First-principles data

| Compound | Symmetry | Case | Theory | Remark | Result |
|---|---|---|---|---|---|
| monoclinic HfO2 | P21/c | In on Hf's site next to Sc on Hf's site, charge -1, spin 1/2, about C1 symmetry, nucleus: Sc with 7 O at 2.09 to 2.26 Å, part of the defect, 2.1 Å from the atom with the most spin | r²SCAN on HSE06 geometries | not checked against measurements; a lower, rearranged state exists | CQ(⁴⁵Sc) -14.0 MHz |
| gallium nitride | - | Sc-on-Ga substitution adjacent to a missing Ga atom, charge 0, spin 3/2, about Cs symmetry, nucleus: Sc with 4 N at 1.99 to 2.11 Å, part of the defect, 4.63 Å from the atom with the most spin | DD-PBE0 on HSE06 geometries | not checked against measurements; the sign means little, as η is near 1 | CQ(⁴⁵Sc) 12.9 MHz |
| 4H-SiC | P63mc | Sc on Si's site next to vanadium (V, which isn't a vacancy) on Si's site, 4H polytype, charge -1, spin 1/2, on the quasi-cubic site of Si and the quasi-cubic site of Si, about C1 symmetry, nucleus: Sc with 4 C at 2.10 to 2.14 Å, part of the defect, 3.09 Å from the atom with the most spin | PBEsol on HSE06 geometries | not checked against measurements | CQ(⁴⁵Sc) -7.19 MHz |
| HfZrO4 | Pc | Sc on Hf's site next to a vacancy of O, polar orthorhombic phase, Hf and Zr in alternate (001) planes, charge 0, spin 1/2, on the O site with 2 Hf and 1 Zr at a mean 2.11 Å, about C1 symmetry, nucleus: Sc with 6 O at 2.11 to 2.29 Å, part of the defect, 3.91 Å from the atom with the most spin | r²SCAN on HSE06 geometries | not checked against measurements | CQ(⁴⁵Sc) -25.2 MHz |
| monoclinic zirconia | P21/c, monoclinic | Ga-on-Zr substitution adjacent to a Sc-on-Zr substitution, charge -1, spin 1/2, about C1 symmetry, nucleus: Sc with 7 O at 2.06 to 2.29 Å, part of the defect, 2.29 Å from the atom with the most spin | HSE06 | not checked against measurements; this charge is never the stable one; the sign means little, as η is near 1 | CQ(⁴⁵Sc) -13.2 MHz; asymmetry of the EFG tensor 0.94 |
| tetragonal strontium titanate | - | Na-on-Sr substitution adjacent to a Sc-on-Ti substitution, charge -1, spin 1/2, about C1 symmetry, nucleus: Sc with 6 O at 2.03 to 2.09 Å, part of the defect, 4.32 Å from the atom with the most spin | r²SCAN on HSE06 geometries | not checked against measurements; this charge is never the stable one; some of the distortion may be the host's own | CQ(⁴⁵Sc) 5.45 MHz |